First-principles data

At the ωB97M-V/C-PCM//B3LYP-D4 level, the wet-chemical oxidation of the silicon–tin bond in SiH3–SnH3 (SiGeSn cluster model) by aqueous peracetic acid (3 further explicit waters, etchant at 1 mol/L, multistep oxidation) (remark: this method missed its lab check) shows a Gibbs energy of the reactant complex relative to the separated reactants (25 °C) of 34.5 kJ/mol, a Gibbs energy of the intermediate relative to the separated reactants (adduct, 25 °C) of 91.0 kJ/mol, a Gibbs energy of the second transition state relative to the separated reactants (Sn-O forms, Si-Sn breaks, O-O breaks and H transfer, 25 °C) of 110.4 kJ/mol and a Gibbs energy of the product complex relative to the separated reactants (25 °C) of -392.7 kJ/mol.
According to hybrid DFT (HSE06), iridium on the gallium site (IrGa) in 3C-GaP (net spin 1 μB at charge +1 and 0 μB at charge 0) (remark: the spin is unsure; such energies were too low in their lab check) has a vertical emission energy if radiative (electron capture at charge +1) of 1.38 eV, a vertical photoionization energy (electron release from charge 0) of 1.88 eV, a vertical emission energy if radiative (hole capture at charge 0) of 0.38 eV and a vertical photoionization energy (hole release from charge +1) of 0.88 eV.
At the DFT-PBEsol level, the band of the O-H stretch of OH bonded to Si (one mode per cell) at the reacting site after the step O-SiMe3* + SiCl4 → O-SiCl3* + SiMe3Cl (earlier: SiMe3(NMe2) binds at O-H and loses NMe2 as HNMe2) on OH-terminated α-cristobalite SiO2(101) with 4.9 single Si-OH groups per nm² (1.6 nm² cell) (remark: not checked against measurements; the product may have lower forms; rough, from few k-points) shows an infrared intensity (per cell, summed over both in-plane directions) of 7.6 km/mol.
At the hybrid DFT (HSE06) level, a sulfur–lithium defect pair (SO–LiZn) in wurtzite ZnO in P6_3mc (in its lowest form at each charge) (remark: not checked against measurements) shows a lowest principal value of the elastic dipole (positive if it expands the crystal) (charge -1, Fermi level at the valence band top) of 6.5 eV, a middle principal value of the elastic dipole (positive if it expands the crystal) (charge -1, Fermi level at the valence band top) of 7.1 eV and a highest principal value of the elastic dipole (positive if it expands the crystal) (charge -1, Fermi level at the valence band top) of 7.7 eV.